Simulation summary

| formula | space group | functional | mean Bader basin volume (Ni) [Å³] | mean Bader basin volume (Pt) [Å³] |
|---|---|---|---|---|
| NiPt$_{2}$ | C2/m | r²SCAN | 10.0 | 16.0 |